DFT results

Mn3Ge (space group I4mm) by r2SCAN meta-GGA → theoretical density 7.16 g cm⁻³, DOS at E_F 0.50 per eV per atom
orthorhombic CMgN2 (space group Pnma) by TASK → calculated direct–fundamental bandgap difference (TASK) 0.00 eV